Q: What does r2SCAN give for Mg₃Y₂O₆ [R3m] (remark: doubtful)?
A: The average electron effective mass is 0.69 m_0.

Task: estimate the MACE-MPA-0 (machine-learned potential) result for Cu₂HfSSe₂ [C2/m].
Answer: formation energy per atom -0.8 eV/atom